Task: estimate the DFT-PBEsol result for Pt₂PdCo₅ (R3m).
Answer: density of electronic states g(E) within roughly 0.2 eV on either side of the Fermi level 1.198 states/eV per atom, spin polarization ratio near the Fermi energy -53.03 % and highest spin magnetic moment among all atomic sites 1.851 μB

Task: estimate the DFT-HSE06 result for Sb₂SnTeSe₄ (P1).
Answer: calculated direct band gap 1.792 eV

Q: What does DFT-r2SCAN give for Mo2AuSe4 (Fd-3m) (on the lattice of Cr2AuSe4)?
A: The total magnetic moment per atom is 0.7 μB per atom.

Task: estimate the DFT-r2SCAN result for Ni₂B₃ (P6₃/mmc).
Answer: B0 242 GPa

Task: estimate the DFT-r2SCAN result for Sn₂ZnSr (Cmcm).
Answer: formation energy per atom -0.5 eV/atom

Q: What does PBE+U give for HgVF5 (C2/c)?
A: The highest spin magnetic moment among all atomic sites is 1.890 μB.

Q: What does PET-OMAD-S (machine-learned potential) give for Mo₄V₃ (I4/mmm)?
A: The B0 is 222 GPa.

Task: estimate the sX-LDA result for CuK₅P₂ (R3̄m) (remark: doubtful).
Answer: mh* (harmonic average over directions) 2.629 m0

Q: What does DFT-PBEsol give for Sn₂NiMgO₆ (R3) (spins alternating (10-11) planes)?
A: The mean atomic volume is 11 Å3/atom.

Task: estimate the DFT-HSE06 result for Mg₃Sr₂BaO₆ (C2).
Answer: mean atomic volume 16 Å3/atom

Q: What does SevenNet-0 (machine-learned potential) give for CdSbSe₂I (C2/m)?
A: The G_VRH is 6.78 GPa, the E_VRH is 17.40 GPa, the νH is 0.283, the longitudinal sound velocity vl (polycrystalline) is 2.025 km/s, the speed of sound (shear waves, polycrystal) is 1.114 km/s and the elastic-constant Debye temperature TD is 117.0 K.

Task: estimate the EV93 result for C₁₀H₁₀Br₂N₂ (P1̄) (at 1 GPa).
Answer: electron effective mass 2.21 m0

Task: estimate the DFT-PBEsol result for FeSbSe (P21/c) (+2.4% biaxial strain in the (001) plane, other dimensions held).
Answer: calculated band gap Eg 0.4 eV

Task: estimate the DFT-HSE06 result for ZnNa₂GeTe₄ (I4̄).
Answer: mean atomic volume 34 Å3/atom

Q: What does DFT-HSE06 give for FeMoTi₆ (I4/mmm) (+2.25% uniaxial strain along [001])?
A: The calculated band gap Eg is 0.0 eV.

Q: What does DFT-r2SCAN give for BAl₄N₂P₃ (I4̄m2)?
A: The crystallographic density Dx is 2.810 g/cm^3, the average nearest-neighbor distance is 2.013 angstrom, the cell length a is 3.411 angstrom and the average distance from the B site to its 4 nearest neighbors is 2.023 angstrom.

Task: estimate the MACE-MPA-0 (machine-learned potential) result for ZnSnSSe (P2/m).
Answer: B0 61 GPa

Q: What does HSE06+D3 give for N (Immm) (at 1.5 GPa)?
A: The longest center-to-vertex distance in the N coordination polyhedron is 1.102 angstrom and the relative volume change is -18.27 %.

Q: What does DFT-r2SCAN give for CdZn5SSe5 (P3m1)?
A: The mean atomic volume is 23 Å3/atom.

Q: What does vdW-DF-C09 give for AlGaSe₂ (I4/mcm) (remark: doubtful: the gap is so narrow that the bands may be inverted)?
A: The mh* (harmonic average over directions) is 0.405 m0.

Q: What does PET-OMAD-S (machine-learned potential) give for MgAl10O16 (R3m) (-1.6% uniaxial strain along [1-100])?
A: The elastic strain energy is 2.315 meV per atom and the axial stress under uniaxial loading (tensile positive) is -4.948 GPa.

Q: What does DFT-HSE06 give for BaLuP2O8 (P-3m1) (remark: doubtful: it includes the strain energy of another functional's geometry)?
A: The formation energy per atom is -2.7 eV/atom.

Q: What does HSE12 give for In₅Cu₂Ag (Cm) (-1.6% biaxial strain in the (001) plane)?
A: The calculated band gap Eg is 0.0 eV.

Task: estimate the DFT-PBEsol result for Ni₆Co₂FeMn₃ (Pmm2) (-2% biaxial strain in the (001) plane).
Answer: mean atomic volume 10 Å3/atom

Task: estimate the rVV10 result for SrPbSCl2 (P2/m).
Answer: B0 26 GPa

Q: What does r²SCANh give for AgGaP2Se6 (P-31c)?
A: The calculated direct band gap is 1.577 eV.
When AgGaP2Se6 (α, orthorhombic, Pbca) is measured, the band gap is 2.6 eV.

Task: estimate the DFT (LDA) result for MgNi2Al (P63/mmc).
Answer: B0 116 GPa

Q: What does DFT (LDA) give for zinc-blende BeTe (+1.6% biaxial strain in the (111) plane, other dimensions held)?
A: The electron effective mass is 0.36 m0.

Q: What does DFT-HSE06 give for SiGe3N4O2 (P1) (+4.5% biaxial strain in the (001) plane, other dimensions held)?
A: The calculated direct band gap is 4.079 eV and the average in-plane normal stress (+ tensile, − compressive) is 12.81 GPa.

Q: What does PET-MAD-S 1.6 (machine-learned potential) give for Ag₃RhLa₄ (Pmm2) (remark: without LO-TO splitting)?
A: The ω_max(Γ) is 132 1/cm.

Task: estimate the DFT-r2SCAN result for Pt₅TiP (P4/mmm) (+1% biaxial strain in the (001) plane).
Answer: mean atomic volume 15 Å3/atom

Q: What does GLLB-SC give for GeClBr (C2/m) (at 6 GPa)?
A: The electron effective mass is 0.47 m0.